N$_{2}$TaW (space group P$\bar{3}$m1), at the lattice parameters of TaNbN$_{2}$ | r²SCAN | mean nearest-neighbour (NN) spacing: 2.230 Å | average distance from the W site to its 6 nearest neighbors: 2.219 Å
CsRbNaYCl6 (space group F-43m), -2.4% biaxial strain in the (001) plane, other dimensions held | r²SCAN | m$_{e}$*: 1.34 m_e